Simulation summary

r2SCAN ΔSCF on r2SCAN+rVV10 geometries predicts that a Hf atom (in C7H10HfN; bonded to N and 6 C, and to 2 O of the surface) of the adsorbed product of the step O-Hf(C5H5)(NMe2)2* → O-Hf(C5H5)(NMeCH2)* + HNMe2 (earlier: HfCp(NMe2)3 binds at O-H and loses NMe2 as HNMe2) on α-cristobalite SiO2(101) with 4.9 single silanols per nm² (coverage 0.61 per nm²) (remark: its lab check passed, but had no case like this; its calibration, in a metal, may not carry over; the product may have lower forms; less sure for a transition metal in a compound) has a core-level Hf 4f7/2 binding energy (from the vacuum level of the adsorbate-free surface, calibrated to one measured line) of 21.06 eV. rev-vdW-DF2//r2SCAN+rVV10 predicts that the reaction Ni* + 2 Cl* + H(Me2amd)(g) → Ni vacancy + NiCl(Me2amd)(g) + HCl(g) (Me2amd = N,N'-dimethylacetamidinate) at a top Ni atom (originally bonded to 5 Cl) on (10-14) NiCl2 surface (1.44 nm² cell) (remark: r2SCAN+rVV10 missed its lab check on which materials etch; its electronic state is in doubt) has an overall reaction energy per atom removed of 2.84 eV. HSE06 hybrid DFT predicts that P on Si's site in Si2N2O in Cmc21 (charge 0, spin 1/2, about C1 symmetry, nucleus: O with 1 Si at 1.65 Å and 1 P at 1.69 Å, 1.69 Å from the atom with the most spin) (remark: this charge is never the stable one) has a principal ¹⁷O hyperfine value (smallest in size) of -102 MHz, a principal ¹⁷O hyperfine value (middle in size) of -105 MHz, a principal ¹⁷O hyperfine value (largest in size) of -184 MHz and a core-polarization part of the isotropic ¹⁷O hyperfine coupling of 19.9 MHz. PBEsol on HSE06 geometries gives a divacancy (V2) (Va_Si–Va_Si) in diamond cubic Si (charge +1, spin 1/2, about C2h symmetry, nucleus: Si with 4 Si at 2.35 to 2.37 Å, 3.8 Å from the atom with the most spin, mean of 2 alike) (remark: the ground state is unsure; not the lowest state that a search found; the isotropic part lacks core polarization) an isotropic ²⁹Si hyperfine coupling a of -17.3 MHz and an axial ²⁹Si hyperfine coupling b (A∥ = a + 2b) of -2.69 MHz. LAK gives H_i in a supercell of m-HfO2(001) between TiN(111) electrode slabs (0.9 Å from the electrode's outer plane at interface 1, 6.3×10¹³ per cm²) (remark: one site in one model) a number of Bader electrons that the electrode gains from the defect of -0.56 and a Bader charge of the H atom of -0.74 e. PBEsol on rescaled r2SCAN geometries gives a free-standing 0.48 nm diameter [001] nanowire of TiSi in Pnma (6 atoms per repeat, as Ti3Si3) (remark: partly reconstructed from the ideal cut; functionals differ widely on its moments) a largest atomic magnetic moment of 0.00 μB. HSE06 on r2SCAN+rVV10 geometries predicts that h-BN-like GaN with 8.33% Gd substitution on the cation sublattice, layers constrained to be planar (clamped to the wurtzite phase's (0001) plane at 0% biaxial strain, one quasi-random Ga44Gd4N48 cell) (remark: not checked against measurements) has an energy relative to the wurtzite film of 511.2 meV per formula unit. harmonic transition-state theory on RPBE//rev-vdW-DF2 gives H atom transfer from adsorbed CH2C(CH)CH2 to the Al-terminated RuAl(100) surface, leaving CH2C(C)CH2* (remark: the barrier may be too low, as DFT didn't follow the whole path) a log10 of the forward rate constant in s⁻¹ (200 °C) of -1.2, a log10 of the forward rate constant in s⁻¹ (300 °C) of 1.3, a log10 of the forward rate constant in s⁻¹ (400 °C) of 3.0 and a log10 of the backward rate constant in s⁻¹ (300 °C, per site at unit coverages) of 5.1.